According to HISS+SOC, MgHfNiZn (110) (F-43m) (thickness t = 8.9 Å) (remark: doubtful: it includes the strain energy of another functional's geometry) has a surface energy per unit area of 1.5 J/m2. At the HISS level, KZnP (11-20) (P6_3/mmc) (thickness t = 8.1 Å) (remark: doubtful: it includes the strain energy of another functional's geometry) shows a surface energy per unit area of 0.6 J/m2.